r²SCAN+D4 predicts that a V_Si (q = 0) center in rhombohedral Cu3Si2 in R-3m, no. 166 (35-atom cell, Si-rich growth conditions) has a defect formation enthalpy ΔH_f of 0.09 eV.

HSE06+D3 predicts that a sheet of rhombohedral InTe in R-3m, no. 166 (layer number N = 1) has an energy of cleavage of 0.17 J m⁻².

DFT (PBEsol) gives tetragonal FeGeY in I4/mmm, no. 139 a theoretical band-gap energy of 0.00 eV.

DFT (PBEsol) gives the (010) surface of orthorhombic CuO3Y in Pbcm, no. 57 (18.2-Å-thick slab) a surface energy of 1.13 J m⁻².